DFT results

orthorhombic antipolar Hf₀.₅Zr₀.₅O₂ (space group No. 61, Pbca) containing gallium on 6.25% of its cation sites and charge-balancing oxygen vacancies on 1.56% of its O sites, +1% biaxial strain relative to the polar phase's (111) plane, lowest-energy orientation for this phase, one Hf₁₅Zr₁₅Ga₂O₆₃ SQS cell; LDA (remark: not checked against measurements); energy above the polar Pca2_1 film: -2.7 meV per formula unit
bare tungsten(110), methoxo(methyl)bis(methylcyclopentadienyl)hafnium adsorbed on a full inhibitor layer of trimethoxy(propyl)silane (bound by Si(nPr)(OMe)3 → SiC5H13O2* + CH2O* + ½ H2; 2.0 per nm²), less one molecule per cell,, lateral cell area: 1.48 nm²; transition-state theory on rev-vdW-DF2//r2SCAN+rVV10 (remark: not checked against measurements; the reference layer relaxed to a lower form; with estimated vibrations); Arrhenius desorption activation energy of the intact molecule at 250 °C: 1.70 eV; log10 of the rate coefficient for molecular desorption in s⁻¹ at 150 °C: 1.8; log10 of the rate coefficient for molecular desorption in s⁻¹ at 250 °C: 5.7; log10 of the rate coefficient for molecular desorption in s⁻¹ at 350 °C: 8.4
tetragonal (P42/nmc) ZrO2 with La on 6.25% of the cation sites and compensating vacancies on 1.56% of the O sites, clamped to the polar phase's (111) plane at -3% biaxial strain, in its own lowest orientation, one quasi-random Zr30La2O63 cell; GGA-PBEsol (remark: not checked against measurements; the tetragonal cell is distorted, and is tetragonal only on average); mean high-frequency relative permittivity: 5.29
low-density amorphous SiO₂, one HCl molecule; transition-state theory on r2SCAN on r2SCAN+rVV10 geometries (remark: not checked against measurements; the glass is a bond-switching model; uncertain by an order of magnitude or more; a real film may be far more permeable; in some cells the top is approximate, as no saddle converged); lg P at 200 °C (permeability P in mol/(m·s·Pa), dilute permeant, median over 5 cells): -17.2; lg P at 400 °C (permeability P in mol/(m·s·Pa), dilute permeant, median over 5 cells): -16.5; lg P at 900 °C (permeability P in mol/(m·s·Pa), dilute permeant, median over 5 cells): -15.7
amorphous In-Zn-O with In:Zn = 1:1, O atom (bonded to 2 In and 2 Zn; 3.31 Å from the defect) at an O vacancy (charge +2; the missing O was bonded to 1 In and 3 Zn; nearest metals Zn at 2.0 Å, Zn at 2.2 Å, Zn at 2.5 Å, In at 2.6 Å and Zn at 3.4 Å); HSE06 on r2SCAN geometries (remark: such values missed their lab check; a learned potential made the glass); C_Q(¹⁷O): -2.68 MHz
tetragonal Mo₃B₂ [#127]; r²SCAN; unit-cell edge length a: 6.0109 angstrom; length of lattice vector c: 3.1444 angstrom [experiment: a = 6.002, c = 3.146 Å (D5a, tetragonal)]
gaseous IrCp(CO)(OH2), name: aqua(carbonyl)(cyclopentadienyl)iridium; binary-encounter-Bethe (BEB) theory on Hartree-Fock orbitals with an ωB97M-V threshold (remark: not checked against measurements; Hartree-Fock's electronic state may differ from DFT's); electron-impact ionization rate constant (Maxwellian EEDF, T_e = 2 eV): 1.7e-15 m³/s; electron-impact ionization rate constant (Maxwellian EEDF, T_e = 3 eV): 8.4e-15 m³/s; electron-impact ionization rate constant (Maxwellian EEDF, T_e = 5 eV): 3.9e-14 m³/s; electron-impact ionization rate constant (Maxwellian EEDF, T_e = 10 eV): 1.7e-13 m³/s
otherwise uncovered (101̄0) GaN at a lateral lattice strain of +3.0%, reaction CH3* + H* → CH4(g) (recombinative desorption) at two bonded surface atoms (Ga-CH3 and N-H), 1.40 nm² slab cell; transition-state theory on HSE06-D3(BJ)//r2SCAN+rVV10 (remark: r2SCAN+rVV10 missed its lab check on barriers); log10 of the rate constant in s⁻¹ at 700 °C: 1.5; log10 of the rate constant in s⁻¹ at 900 °C: 3.5; log10 of the rate constant in s⁻¹ at 1100 °C: 5.0
bare CoSi2(111), ending in a Si-Co-Si trilayer, surface Si atom (bonded to 3 Co and 3 Si, and to Cl of the adsorbate; level with the adsorbate-free surface's top heavy atom) beside intact adsorbed AlMe2Cl, coverage 0.91 per nm²; PBEsol ΔSCF on r2SCAN+rVV10 geometries (remark: its lab check passed, but had no case like this; at best metastable, as a reacted form is lower); Si 2p3/2 binding energy (referenced to the Fermi level, calibrated to one measured line): 99.78 eV; Si 2p3/2 CLS relative to the substrate component: 0.21 eV
lone Zr atom on a substrate-free pristine 1T-ZrS₂ single layer, adsorption site, 48-atom periodic sheet; r2SCAN+rVV10; highest occupied eigenvalue aligned to the electrostatic vacuum potential on the atom's side: -4.92 eV; lowest unoccupied level relative to vacuum on the atom side: -4.63 eV
the gas-phase dissociative electron attachment e⁻ + ReO2(NH2) → ReO(NH2)⁻ + O; CCSD(T)//ωB97X-D3(BJ) (remark: not checked against measurements; some of this molecule's thresholds have a large triples correction; a ground state's spin is unsure); thermodynamic threshold energy at 0 K: 5.78 eV
adsorbed CH₃O on the Si-terminated (112) surface of tetragonal MoSi₂, simulation cell of 1.24 nm² in the surface plane; rev-vdW-DF2 (remark: not checked against measurements; the surface itself rearranges; at best metastable in rev-vdW-DF2; may be far too high, as forms that rebuild the surface were set aside); average formation energy ΔE_form per adsorbed species at 12.1 adsorbates/nm², with gaseous CH₄, H₂O and H₂ as references: 0.70 eV